Simulation summary

compound; symmetry; case; method; work function [eV]
Zr2ReRh; Fm-3m; (110)-oriented surface; r2SCAN+rVV10; 4.32